Simulation summary

RbN (space group C2/m, monoclinic); r²SCAN (remark: the magnetic order is undecided); largest atomic moment: 0.12 μB; magnetisation: 0.00 T; size of the spin polarisation at Fermi level: 0.00 %; lead of parallel spins over the best other order: -1 meV per magnetic atom
Be5Te3Se2 (space group I-4m2); r²SCAN; shear modulus: 47 GPa; Young's modulus: 114 GPa